We ran r²SCAN+rVV10 on HCl-treated MoO3(010) (alpha phase, bare before treatment, 3.1 molecules adsorbed per nm²) (1.29 nm² cell) (remark: a rebuilt layer, which a real surface needn't reach; the slab may be too thin) and found that its mean net atomic charge (Bader) before modification, surface O that gains 1 added H neighbors is -1.13 e, its mean net atomic charge (Bader) after modification, surface O with 1 added H neighbours is -1.16 e, its average backbond length to Mo before the modification for surface O bound to 1 of the added H (intact backbonds only) is 1.939 angstrom and its average backbond length to Mo after the modification for surface O bound to 1 of the added H (intact backbonds only) is 1.908 angstrom.